With r2SCAN+rVV10, we obtain for zirconium(0001) (P63/mmc) grown on molybdenum disulfide (0001) (P63/mmc) (remark: this method failed a lab check: work of separation) a work of separation of 2.68 J/m².
Calculations on the β-In0.5Ga1.5O3/β-Al0.75In0.5Ga0.75O3 heterojunction on a (001) β-In0.25Ga1.75O3 substrate with a dielectric-dependent hybrid with spin–orbit coupling yield an electron barrier from the first layer into the second of 0.362 eV, a calculated first layer's gap of 4.56 eV and a calculated second layer's gap of 4.94 eV.
With r2SCAN+rVV10, we obtain for P-421c Pd4S(001) on Fm-3m Cu(110), fit 4 a work of separation of 3.71 J/m², a shortest distance across of 2.42 Å and a contact potential of 0.269 eV.
With r2SCAN meta-GGA, we obtain for the interface between TaY and hafnium oxide (remark: a learned potential made the glass; this method failed a lab check: effective work function on HfO₂) an effective work function of 3.31 eV.
With r2SCAN+rVV10, we obtain for Fm-3m RbH(100) on C2/m Sb2AsS2(20-1) a work of separation of 0.367 J/m², a shortest distance across of 1.84 Å and an interface dipole of -1.57 eV.
With HSE06 with r2SCAN's spin-orbit shift, we obtain for LaOBr on ZrNBr a calculated lower sheet's gap of 2.58 eV and a calculated upper sheet's gap of 5.54 eV.
With r2SCAN+rVV10 with HSE06 band edges, we obtain for a tin(100)/zinc metatitanate (10−14) (ilmenite type) stack an electron barrier of 0.910 eV.
With r2SCAN+rVV10, we obtain for Pnma CaSnO3(010) on I4/mmm K2HgO2(001) a work of separation of 1.40 J/m², a shortest distance across of 2.31 Å and an interface dipole of 4.33 eV.
Calculations on the GaAs0.75P0.25/In0.625Al0.125Ga0.25P heterojunction on a (001) GaAs substrate with HSE06 with spin–orbit coupling yield an electron barrier from the first layer into the second of -0.00656 eV, a hole barrier from the first layer into the second of 0.417 eV, a calculated first layer's gap of 1.51 eV and a calculated second layer's gap of 1.92 eV.
With r2SCAN+rVV10, we obtain for Pn-3m Ag2O(100) on P42/mnm TiO2(100) a work of separation of 1.38 J/m², a shortest distance across of 1.81 Å and an interface dipole of -1.86 eV.
Calculations on disilicon dinitride oxide (010) (Cmc21) on silver sulfate (001) (Fddd) with r2SCAN+rVV10 with HSE06 band edges yield a valence offset (film less substrate) of 0.0997 eV and a conduction offset (film less substrate) of 3.59 eV.
With HSE06 with r2SCAN's spin-orbit shift, we obtain for the BiClTe/MgAl2Se4 vdW heterojunction a calculated lower sheet's gap of 2.10 eV and a calculated upper sheet's gap of 1.54 eV.
Calculations on SrPd5(10-10) (P6/mmm) grown on KTbS2(10-14) (R-3m) with r2SCAN+rVV10 yield a shortest distance across of 2.28 Å and an interface dipole of 1.55 eV.
Calculations on osmium(0001) (P63/mmc) grown on Ca4Bi2O(001) (I4/mmm) with r2SCAN+rVV10 (remark: this method failed a lab check: work of separation) yield a work of separation of 1.74 J/m².
With r2SCAN+rVV10, we obtain for CuAl(001) (C2/m) grown on calcium zirconate (010) (Pnma) (remark: this method failed a lab check: work of separation) a work of separation of 1.61 J/m².
Calculations on P63/mmc Mg(0001) on F-43m InP(111)A, fit 2 with r2SCAN+rVV10 (remark: this method failed a lab check: work of separation) yield a work of separation of 1.30 J/m².
Calculations on R-3m Bi2Se3(0001) on R3m GeTe(11-20) with r2SCAN+rVV10 with HSE06 band edges yield a valence offset (film less substrate) of -0.902 eV and a conduction offset (film less substrate) of -1.39 eV.
Calculations on 1L-α-In2Se3 (tetrahedral indium down) supported on arsenic(0001) with r2SCAN+rVV10 yield a unrelaxed work of separation of 0.231 J/m², a spacing of 3.37 Å, a work function of the contact of 4.71 eV and a change of vacuum level on adding the sheet of 1.33 eV.
With r2SCAN+rVV10 with HSE06 band edges, we obtain for a titanium aluminide (101)/aluminum fluoride (10−10) (rhombohedral trifluoride type) stack an electron barrier of 2.95 eV.
With r2SCAN+rVV10 with HSE06 band edges, we obtain for a film of LaNi2(111) (Fd-3m) on indium antimonide (110) (F-43m), fit 2 (remark: this method failed a lab check: a barrier's change between two metals on one substrate) an electron barrier of -0.101 eV and a hole barrier of 0.190 eV.
Calculations on Fm-3m TiN(100) on Cmc21 BaZnF4(110), fit 2 with r2SCAN+rVV10 (remark: this method failed a lab check: work of separation) yield a work of separation of 0.893 J/m².
With r2SCAN+rVV10 with HSE06 band edges, we obtain for zinc chloride (010) (Pna21) on gallium oxide (100) (C2/m) a valence offset (film less substrate) of 0.262 eV and a conduction offset (film less substrate) of 1.66 eV.
Calculations on lead(100) (Fm-3m) grown on zinc metatitanate (10-14) (R-3) with r2SCAN+rVV10 (remark: this method failed a lab check: work of separation) yield a work of separation of 0.514 J/m².
With r2SCAN+rVV10 with HSE06 band edges, we obtain for Fm-3m LaH2(111) on P63/mmc MoTe2(0001) (remark: this method failed a lab check: a barrier's change between two metals on one substrate) an electron barrier of 0.534 eV and a hole barrier of 0.674 eV.
With r2SCAN+rVV10, we obtain for a rhenium(0001)/Sr-terminated strontium zirconate (010) (orthorhombic perovskite type) stack a spacing of 2.43 Å.
With r2SCAN+rVV10, we obtain for gallium phosphide (110) (F-43m) grown on zinc silicon nitride (010) (Pna21) a work of separation of 1.37 J/m², a shortest distance across of 1.82 Å and an interface dipole of -0.0443 eV.
Calculations on P63mc CdSe(11-20) on Pnma YF3(101) with r2SCAN+rVV10 with HSE06 band edges yield a valence offset (film less substrate) of 5.12 eV and a conduction offset (film less substrate) of -3.74 eV.
Calculations on tantalum diantimonide (10-1) (C2/m) grown on rubidium sulfide (111) (Fm-3m) with r2SCAN+rVV10 (remark: this method failed a lab check: work of separation) yield a work of separation of 0.382 J/m².
With r2SCAN+rVV10 with HSE06 band edges, we obtain for SrN2O6(100) (Pa-3) on cesium sulfide (100) (Pnma) a valence offset (film less substrate) of -4.64 eV and a conduction offset (film less substrate) of -2.08 eV.
With r2SCAN+rVV10, we obtain for strontium oxide (100) (Fm-3m) grown on lithium arsenide (0001) (P63/mmc) a work of separation of 1.15 J/m², a shortest distance across of 1.82 Å and an interface dipole of -0.930 eV.
With HSE06 with spin–orbit coupling, we obtain for the Hg0.375Cd0.4375Mg0.1875S0.5625Se0.25Te0.1875/Hg0.1875Cd0.8125Se heterojunction on a (001) InP substrate an electron barrier from the first layer into the second of -0.135 eV, a hole barrier from the first layer into the second of 0.0359 eV, a calculated first layer's gap of 1.06 eV and a calculated second layer's gap of 0.959 eV.
Calculations on cobalt(0001) (P63/mmc) grown on nickel oxide (100) (Fm-3m) with r2SCAN+rVV10 yield a shortest distance across of 1.97 Å and an interface dipole of 1.17 eV.